Calculated properties

At the PBEsol level, orthorhombic intermetallic MnNi5 in Cmmm (under +3.38% shear between [100] and [010]) shows a wavenumber of the lowest-lying optical phonon at the Brillouin zone centre (negative if imaginary) of 191.0 cm^-1.
According to LDA, tetragonal thallium aluminum fluoride (TlAlF4) in P4/mmm has a wavenumber of the lowest-lying optical phonon at the Brillouin zone centre (negative if imaginary) of 22.09 cm^-1.